DFT results

crystal & case & method & remark & result \\
\hline
amorphous InGaZnO4 (cooled at 3 K/ps) & O atom (of those within 4 Å) whose 1s level changes most at an O vacancy (charge +2) & LAK on r²SCAN geometries & such values missed their lab check; a learned potential made the glass; some sites aren't minima in HSE06; some sites include a lasting rearrangement of the glass & ¹⁷O C_Q magnitude (mean of 38 sites) 3.60 MHz; minimum magnitude of the ¹⁷O quadrupolar coupling constant C_Q over 38 sites 1.39 MHz; maximum magnitude of the ¹⁷O quadrupolar coupling constant C_Q over 38 sites 6.43 MHz; 1σ width of the distribution of oxygen-17 quadrupolar coupling (C_Q) magnitudes over 38 sites 1.27 MHz; ¹⁷O NMR quadrupolar coupling magnitude abs(C_Q), averaged over the 4 sites with 2 O–In and 2 O–Ga bonds each 2.48 MHz; mean abs(C_Q) of ¹⁷O over 5 sites coordinated by 2 In, 1 Ga and 1 Zn 2.70 MHz \\
amorphous mixed oxide of indium, gallium and zinc in the atomic proportions 1:3:6 & O atom (of those within 4 Å) whose 1s level changes most at interstitial H (charge -1) & HSE06 on r²SCAN geometries & such values missed their lab check; a learned potential made the glass; some sites include a lasting rearrangement of the glass; most sites probably have a lower form & ¹⁷O NMR quadrupolar coupling magnitude abs(C_Q), averaged over the 7 sites with 1 O–Ga and 3 O–Zn bonds each 2.94 MHz; mean abs(C_Q) of ¹⁷O over 3 sites coordinated by 1 In, 1 Ga and 1 Zn 4.74 MHz; average absolute quadrupolar coupling constant C_Q of O-17, 3 sites bonded to 4 Zn 1.92 MHz \\
amorphous mixed oxide of indium, gallium and zinc in the atomic proportions 10:1:1 & hydroxyl's O at an O vacancy holding two H (charge +2) & HSE06 on r²SCAN geometries & such values missed their lab check; a learned potential made the glass; some sites include a lasting rearrangement of the glass & ¹⁷O C_Q magnitude (mean of 7 sites) 5.71 MHz; minimum magnitude of the ¹⁷O quadrupolar coupling constant C_Q over 7 sites 2.42 MHz; maximum magnitude of the ¹⁷O quadrupolar coupling constant C_Q over 7 sites 6.87 MHz; 1σ width of the distribution of oxygen-17 quadrupolar coupling (C_Q) magnitudes over 7 sites 1.57 MHz \\
amorphous form of In2O3 & O atom (of those within 4 Å) whose 1s level changes most at an O vacancy (charge +2) & LAK on r²SCAN geometries & such values missed their lab check; a learned potential made the glass; some sites aren't minima in HSE06; some sites include a lasting rearrangement of the glass & ¹⁷O C_Q magnitude (mean of 29 sites) 3.53 MHz; minimum magnitude of the ¹⁷O quadrupolar coupling constant C_Q over 29 sites 0.52 MHz; maximum magnitude of the ¹⁷O quadrupolar coupling constant C_Q over 29 sites 6.02 MHz; 1σ width of the distribution of oxygen-17 quadrupolar coupling (C_Q) magnitudes over 29 sites 1.50 MHz; average absolute quadrupolar coupling constant C_Q of O-17, 17 sites bonded to 3 In 4.42 MHz; average absolute quadrupolar coupling constant C_Q of O-17, 11 sites bonded to 4 In 2.27 MHz \\